Computed values

Na2ZnPH (P21/m), (100) face, 6.0 Å film; HSE06; EA: 1.1 eV
AgAlO2 (I-42d), (110) face, 7.0 Å film; LDA; EA: 4.8 eV
Ba4SbTe2Cl (I4/mmm), (100) face, 6.9 Å film; PBEsol; EA: 2.5 eV
scheelite-type UGeO4, (001) face, 11.0 Å film; r2SCAN; EA: 4.3 eV
ordered Ge0.75Si0.25 (Pmm2), (010) face, 19.5 Å film, hydrogen-capped; LDA; EA: 3.4 eV
SrNiO3 (P63mc), (10-10) face, 4.6 Å film; LDA+U; EA: 2.7 eV
Si4C3Ge (Pmn21), (100) face, 8.0 Å film; PBEsol; EA: 4.6 eV
BaY2NiO5 (Immm), (100) face, 5.6 Å film; HSE06 (remark: not the ground state); EA: 1.7 eV